First-principles data

r²SCAN+D3(BJ) run on Sn3S5Se [P3m1] finished: average volume per atom = 23 Å^3/atom
HSE06 run on Sc2TiSiC [P4/mmm] finished: average volume per atom = 16 Å^3/atom